DFT results

HfZrO4 (P-1), interstitial Mn, an ordered alloy by hybrid DFT (HSE06) (remark: a lower state may be missing; less sure for a partly filled d or f shell; a charge may not be stable; the host's gap may be too narrow; this method missed its lab check) -> transition level above valence band (+4/+3) 0.25 eV, transition level below conduction band (+4/+3) 5.20 eV, transition level above valence band (+1/0) 4.70 eV, transition level below conduction band (+1/0) 0.75 eV, transition level above valence band (0/-1) 4.93 eV, transition level below conduction band (0/-1) 0.52 eV
c-boron nitride, H–C defect pair (Hᵢ–C_N), charge -1, spin 1/2, about Cs symmetry, nucleus: B with 1 H at 1.39 Å, 2 N at 1.51 Å and 1 C at 1.52 Å, with the most spin by r²SCAN on HSE06 geometries (remark: this charge is never the stable one; in a test radical the isotropic part was over 25% off the all-electron value) -> isotropic ¹¹B hyperfine coupling a 96.4 MHz, axial ¹¹B hyperfine coupling b (A∥ = a + 2b) 37.8 MHz
substitutional Zn on an Al site near the amorphous Al₂O₃/amorphous In₃GaZn₂O₈ interface, 4.8 Å into the amorphous Al2O3 from interface 2, at a site bonded to 5 O, Fermi level at the VBM of amorphous In3GaZn2O8, against hcp Zn and fcc Al by DFT (r2SCAN) (remark: one site in one model; not checked against measurements) -> formation energy (charge -1) 5.99 eV
Si₃N₄/GaN (polar faces), Si atom (bonded to 2 N at 1.72 to 1.75 Å and 1 Si at 2.29 Å; 1.4 Å from the defect's centre; 4.4 Å into the amorphous Si3N4 from the interface at the Ga face (0001) of GaN) at an N vacancy (charge 0; spin moment 1 μB; 5.1 Å into the amorphous Si3N4 from the interface at the Ga face (0001) of GaN) in a stack by hybrid DFT (HSE06) (remark: one small model of the interface; includes a wider rearrangement of the stack; atoms move off their sites; a lower structure may be missing) -> intrinsic-atomic-orbital (IAO) charge of Si (ground state) 0.64 e
α-cristobalite SiO2(101) with 4.9 single silanols per nm², band of the torsion of OH bonded to Hf (mixed with the skeletal bend at Hf bonded to Cl and four O; the lower in wavenumber of 2 such; one mode per cell) at the reacting site before the step O-HfCl(OH)2* + H2O → O-Hf(OH)3* + HCl (earlier: HfCl4 binds at O-H and loses Cl as HCl, then H2O replaces the grafted group's Cl with OH, releasing HCl (twice)), 1.6 nm² cell by rev-vdW-DF2 (remark: such values missed their lab check in r2SCAN+rVV10; less sure, as it couples to atoms that were held) -> harmonic wavenumber 307 cm-1
amorphous 2:1:3 indium-gallium-zinc oxide, O atom (bonded to 2 In and 2 Zn; 3.43 Å from the defect) at an O vacancy (charge 0; the missing O was bonded to 3 In and 1 Zn; nearest metals Zn at 1.9 Å, In at 1.9 Å, In at 2.1 Å, In at 2.3 Å and Ga at 3.3 Å) by DFT (r2SCAN) (remark: such values missed their lab check; a learned potential made the glass) -> quadrupole coupling C_Q of ¹⁷O 3.67 MHz, field-gradient asymmetry η 0.57
CO adsorbed on Rh(111) precovered with 11.9 O per nm², 1.01 nm² cell by r²SCAN+rVV10//rev-vdW-DF2 (remark: the same calculation in rev-vdW-DF2 missed its lab check on clean surfaces; the slab's lower magnetic state isn't used) -> adsorption energy (negative if bound) -1.70 eV, change in adsorption energy from the clean surface (positive if weaker) 0.60 eV
the product complex of the gas-phase silylation InF3 + Si2Cl6 → In(SiCl3)F2 + SiCl3F, singlet by ωB97X-D3(BJ) -> In-F distance (bond that the reaction breaks) 2.45 Å, In-F Mayer bond order (bond that the reaction breaks) 0.11, Si-Si distance (bond that the reaction breaks) 4.56 Å, Si-Si Mayer bond order (bond that the reaction breaks) 0.00, In-Si distance (bond that the reaction forms) 2.50 Å, In-Si Mayer bond order (bond that the reaction forms) 0.89